Calculated properties

[r2SCAN] γ-TaNO, (001)-plane biaxial strain: -1.6% (remark: doubtful): mean electron effective mass = 0.81 electron masses
[PBE] MgCr2O4 in Cmc21, no. 36, +0.5% strain applied along the [001] axis: mean electron effective mass = 2.03 electron masses
[rSCAN] SrAl2Se4 in Cccm, no. 66, keeping the SrGa2Se4 lattice (remark: doubtful): mean electron effective mass = 0.23 electron masses
[LDA] Cu3NbSe2S2 in Cmm2, no. 35, (001)-plane biaxial strain: -1%: mean electron effective mass = 1.10 electron masses
[PBEsol] Mg2CdCaSe4 in Cm, +3% biaxial strain in the (001) plane, other dimensions held: mean electron effective mass = 0.18 electron masses
[PBEsol] VCoSi in F-43m, no. 216: mean electron effective mass = 0.34 electron masses
[PBEsol] NbVO5 in Cm, at 4 GPa: mean electron effective mass = 1.10 electron masses
[r2SCAN] HfWO5 in Pmc21 (remark: doubtful): mean electron effective mass = 1.02 electron masses
[LDA] ordered In0.25Ga0.75Se in P3m1, no. 156: mean electron effective mass = 0.09 electron masses
[r2SCAN+rVV10] ScPbAsI2 in P-6m2, no. 187: mean electron effective mass = 0.99 electron masses
[PBEsol] AsNbO4 in Pnna: mean electron effective mass = 1.09 electron masses
[PBE] ordered In0.5Sc0.5N in R3m, no. 160: mean electron effective mass = 0.21 electron masses